First-principles data

1. otherwise clean Si(001)-2×1, band of the Si-Cl stretch of Cl bonded to Si (one mode per cell) at the reacting site before the step Cl* + H* → HCl(g) (at neighbouring atoms of two dimers in one row (Si-Cl and C-H)), 2.4 nm² cell: rev-vdW-DF2 avg. bond length (stretching bonds) 2.114 Å
2. Mo(110) with no preadsorbed species, band of the antisymmetric W-F stretch of F bonded to Mo and W (mixed with the Mo-F stretch of F bonded to Mo and W; one mode per cell) at the reacting site after the step WF4* → WF3* + F* (earlier: WF6 dissociates at its bond to F, then the fragment gives F to the face), 1.1 nm² cell: GGA-PBEsol (remark: the product may have lower forms) avg. bond length (stretching bonds) 1.989 Å
3. bare GaAs(110), band of the As-Si stretch of Si bonded to As and three C (one mode per cell) at the reacting site after the step SiMe3(NMe2) → SiMe3* + NMe2*, 1.4 nm² cell: rev-vdW-DF2 (remark: the product may have lower forms) avg. bond length (stretching bonds) 2.403 Å
4. α-cristobalite SiO₂(101) surface with 4.9 single silanol groups per nm², band of the O-H stretch of OH bonded to Zr (the highest in wavenumber of 3 such; one mode per cell) at the reacting site before the step Zr-O-H* + HfCl4 → Zr-O-HfCl3* + HCl (earlier: ZrCl4 binds at O-H and loses Cl as HCl, then H2O replaces the grafted group's Cl with OH, releasing HCl (three times)), 1.6 nm² cell: GGA-PBEsol avg. bond length (stretching bonds) 0.965 Å
5. Ru(0001) with no preadsorbed species, band of the antisymmetric Ru-B stretch of B bonded to three Ru (mixed with the antisymmetric stretch of H bonded to B and Ru; the higher in wavenumber of 2 such; one mode per cell) at the reacting site after the step BH3 → BH2* + H*, 1.0 nm² cell: r²SCAN+rVV10 (remark: the product may have lower forms) avg. bond length (stretching bonds) 2.069 Å, k_∥ (Cartesian, interatomic, along the bond) 8.1 eV/Å², proportion of the band due to the named motion 77 %
6. β-Si3N4(0001) with 6.0 NH2 and 6.0 NH per nm², band of the symmetric N-H stretch of hydrogen-bonded NH2 bonded to Si (mixed with the N-H stretch of weakly hydrogen-bonded NH bonded to two Si; one mode per cell) at the reacting site after the step N-H* + N-Hf(NH2)3* → (N)2Hf(NH2)2* + NH3 (earlier: HfCl4 binds at N-H and loses Cl as HCl, then NH3 replaces the grafted group's Cl with NH2, releasing HCl (three times)), 1.5 nm² cell: rev-vdW-DF2 (remark: the product may have lower forms) avg. bond length (stretching bonds) 1.027 Å
7. GaN(101̄0) passivated with one NH₂ group on every outermost Ga and one H atom on every outermost N, band of the N-H stretch of weakly hydrogen-bonded NH bonded to three Ga (one mode per cell) at the reacting site after the step N-H* + HfCl4 → N-HfCl3* + HCl, 1.0 nm² cell: rev-vdW-DF2 (remark: the product may have lower forms) avg. bond length (stretching bonds) 1.035 Å
8. hydroxylated (1̄11) face of monoclinic-phase HfO₂ with singly coordinated OH at 2.3 nm⁻² and bridging OH at 2.3 nm⁻², band of the C-C stretch of CH3 bonded to C (mixed with the C-C stretch of CH2 bonded to C and Si; one mode per cell) at the reacting site after the step O-H* + Si(nPr)Cl3 → O-Si(nPr)Cl2* + HCl, 1.3 nm² cell: GGA-PBEsol (remark: the product may have lower forms) avg. bond length (stretching bonds) 1.523 Å
9. (0001)-oriented α-Al₂O₃ with a hydroxylated surface (15.3 bridging OH sites/nm²), band of the O-H stretch of OH bonded to two Al (the higher in wavenumber of 2 such; 3 modes per cell) at the reacting site before the step O-H* + Si(nPr)Cl3 → O-Si(nPr)Cl2* + HCl, 1.4 nm² cell: rev-vdW-DF2 avg. bond length (stretching bonds) 0.968 Å
10. amorphous InGaZnO4 with 6.9 OH per nm², band of the antisymmetric C-H stretch of CH3 bonded to Al (4 modes per cell) at the reacting site before the step O-H* + O-AlMe2* → (O)2AlMe* + CH4 (earlier: AlMe3 monomer binds at O-H and loses Me as CH4), 1.2 nm² cell: r²SCAN+rVV10 (remark: one small patch, and a learned potential made the glass) avg. bond length (stretching bonds) 1.097 Å
11. otherwise clean Si0.75Ge0.25(001)-2×1, band of the Si-H stretch of SiH bonded to three Si (one mode per cell) at the reacting site before the step H* + H* → H2(g) (at the two atoms of one dimer (Si-H and Si-H)), 2.4 nm² cell: r²SCAN+rVV10 avg. bond length (stretching bonds) 1.491 Å, k_∥ (Cartesian, interatomic, along the bond) 16.3 eV/Å²